Within HISS + one-dimensional multiphonon theory with HSE06 coupling, a Si–Al defect pair (Si$_\text{C}$–Al$_\text{Si}$) in 4H-carborundum (on the quasi-cubic site of C and the quasi-cubic site of Si, net spin 1 μB at charge 0 and 0 μB at charge -1) (remark: the pair isn't bound at some charges; other routes probably dominate; such values missed their lab check badly, and real capture can be far faster) is found to have a direct MPE electron capture cross section at 300 K (initial charge 0) of 2.5e-23 cm².
Within DD-r²SCAN + one-dimensional multiphonon theory with HSE06 coupling, a Tc atom occupying a Ge lattice site in tetragonal germanium(IV) oxide (net spin moment: 3 μB for charge 0, 2 μB for charge -1) (remark: depends on where the coupling is taken; such values missed their lab check badly, and real capture can be far faster) is found to have a direct MPE electron capture cross section at 300 K (initial charge 0) of 5.8e-17 cm².